Simulation summary

When the reaction Hf(OtBu)4 → C16H35HfO4* + H* (by C-H scission; Hf(OtBu)4 = tetrakis(tert-butoxo)hafnium) at a full inhibitor layer of pyridine (bound by pyridine → pyridine*; 2.5 per nm²), less one molecule per cell, on clean (0001) surface of ruthenium (1.57 nm² cell, gas at 10 Pa) is calculated with transition-state theory on rev-vdW-DF2//r2SCAN+rVV10 (remark: not checked against measurements; with estimated vibrations), the Arrhenius activation energy E_a with the adsorbed state as initial state, T = 250 °C is 0.62 eV, the common logarithm of the forward reaction rate coefficient (per second, from the adsorbed state) at 250 °C is 6.7, the log10 of the rate constant of the reverse reaction in s⁻¹ at 250 °C is 3.2 and the log10 of the reaction probability per impingement at T = 250 °C is -7.6.
When the reaction O-H* + SiH3Me → O-SiH2Me* + H2 (SiH3Me = methylsilane) on amorphous SiO2 surface with an OH density of 4.1 nm⁻² (1.45 nm² cell, gas at 10 Pa) is calculated with transition-state theory on r2SCAN+rVV10 (remark: this method missed its lab check on sticking probabilities; one patch of a glass that a learned potential made; the slab has a lower form), the Arrhenius activation energy E_a with the adsorbed state as initial state, T = 250 °C is 1.33 eV, the log10 of the frequency factor for reaction of the adsorbed molecule in s⁻¹ at 250 °C is 10.8, the common logarithm of the forward reaction rate coefficient (per second, from the adsorbed state) at 250 °C is -2.0, the log10 of the rate constant of the reverse reaction in s⁻¹ at 250 °C is -11.5 and the log10 of the reaction probability per impingement at T = 250 °C is -13.4.
When the reaction Hf(OtBu)4 → C16H35HfO4* + H* (by C-H scission; Hf(OtBu)4 = tetrakis(tert-butoxo)hafnium) at a full inhibitor layer of pyridine (bound by pyridine → C5H4N* + ½ H2; 4.7 per nm²) on bare W(110) (1.48 nm² cell, gas at 10 Pa) is calculated with transition-state theory on optB88-vdW//r2SCAN+rVV10 (remark: not checked against measurements; the inhibitors move aside, over an unknown barrier; with estimated vibrations), the Arrhenius activation energy E_a with the adsorbed state as initial state, T = 250 °C is 2.95 eV, the common logarithm of the forward reaction rate coefficient (per second, from the adsorbed state) at 250 °C is -18.7, the log10 of the rate constant of the reverse reaction in s⁻¹ at 250 °C is 9.7 and the log10 of the reaction probability per impingement at T = 250 °C is -28.7.
We ran transition-state theory on optB88-vdW//r2SCAN+rVV10 on the reaction N-H* + MoCl5 → N-MoCl4* + HCl at a full inhibitor layer of methanesulfonic acid (bound by MeSO3H + NH2* → CH3SO3* + NH3; 3.4 per nm²) on amorphous Si3N4 with 4.3×10¹⁴ cm⁻² NH2 and 4.3×10¹⁴ cm⁻² NH (1.16 nm² cell, gas at 10 Pa) (remark: not checked against measurements; an unconfirmed saddle; its edge-sharing tetrahedra may be unusually reactive; one patch of a glass that a learned potential made; the slab has a lower form; with estimated vibrations) and found that its Arrhenius activation energy E_a with the adsorbed state as initial state, T = 400 °C is 2.17 eV, its common logarithm of the forward reaction rate coefficient (per second, from the adsorbed state) at 400 °C is -3.0, its log10 of the rate constant of the reverse reaction in s⁻¹ at 400 °C is -0.5 and its log10 of the reaction probability per impingement at T = 400 °C is -15.8.